{"compound": "Ti3Co3SiGe2", "space_group": "P-6", "method": "SCAN", "remark": "doubtful: it includes the strain energy of another functional's geometry", "formation energy from the elements [eV/atom]": -0.7}
{"compound": "C1 Hf2 N2 Ti1", "space_group": "P3m1, No. 156", "system": "P incorporated on the C sublattice (P_C), on 1 of 4 sublattice sites", "method": "r²SCAN", "a-axis length [Å]": 3.224, "cell parameter along the c axis [Å]": 7.759, "mean distance between the dopant and its 6 nearest neighbours [Å]": 2.398, "per-atom volume change ΔV/V_0 [%]": 3.955}
{"compound": "Cu3 Ga1(0001) slab", "space_group": "P6₃/mmc, No. 194", "system": "film 6.4 angstroms in thickness", "method": "PBE", "surface energy σ [J/m2]": 1.1}
{"compound": "B6 P1(0001) slab", "space_group": "R3̄m, No. 166", "system": "film 7.9 angstroms in thickness", "method": "LDA", "conduction band minimum below the vacuum level [eV]": 4.5}
{"compound": "Al3 Ga1 O6", "space_group": "R3, No. 146", "system": "neutral vacancy on the O sublattice (V_O) (site 1 of 2), 40 atoms/cell", "method": "PBEsol", "mean outward displacement of first-shell atoms from the defect site [Å]": -0.070, "greatest distance moved by any host atom [Å]": 0.517}
{"compound": "CrFeS2", "space_group": "P-3m1", "method": "PBE", "mean density of states in a window of roughly ±0.4 eV centred on E_F [states/eV per atom]": 0.782, "maximum spin magnetic moment on a single atom [μB]": 2.870}
{"compound": "Al1 As2 In4 P2 Sb1", "space_group": "C2, No. 5", "method": "PET-OMAD-S (machine-learned potential)", "formation energy from the elements [eV/atom]": -0.2}
{"compound": "Cu1 Ni1(110) slab", "space_group": "P4/mmm, No. 123", "system": "film 7.0 angstroms in thickness", "method": "PBEsol", "net magnetization [μ_B/atom]": 0.3}